At the r2SCAN+rVV10 on r2SCAN geometries level, the recoil ejection of I from the surface of dimerized Si(100) (2×1) carrying 0.8 I atoms/nm² on former H sites of an adlayer of one H per dimer atom (kick along the outward normal to the I atom, which has 1 I-Si bond to the surface and is outermost, 1.18 nm² cell at 0 K) (remark: the same calculation in r2SCAN missed its lab check on differences between elements' cohesive energies) shows a frozen-atom removal energy (to take neutral I far away with every atom frozen) of 3.22 eV.